DFT results

1. CLiNO (R3m): DFT-r2SCAN calculated band gap 5.35 eV
2. AlMnN2 (I-42d): r2SCANh calculated least direct gap 0.75 eV, density 4.16 g/cm³, energy above competing phases 202 meV/atom
3. BeCu2GeSe4 (I-42m): HSE06 with spin-orbit coupling excess of the least direct gap over the band gap by HSE06 with spin-orbit coupling 0.08 eV, narrowing of HSE06's band gap by spin-orbit coupling 0.08 eV
4. Mo2SeTe3 (Cmce): DFT-HSE06 calculated band gap 1.21 eV
5. FrMgSb (Pnma): DFT-r2SCAN net magnetic moment 0.00 μB per atom
6. (01-18)-oriented Mo3W5Zr4 surface (R-3m): DFT-r2SCAN surface energy 3.06 J/m²
7. Hf2InN3 (P-3m1): DFT-HSE06 calculated least direct gap 1.08 eV, calculated band gap with spin-orbit coupling 0.71 eV
8. stannite Cu2MgSe4Sn: r2SCAN+rVV10 density 5.13 g/cm³, energy above competing phases 29 meV/atom, cohesive energy 3.65 eV/atom [experimental value: density = 5.188 g/cm³ (tetragonal, polycrystal, directly measured)]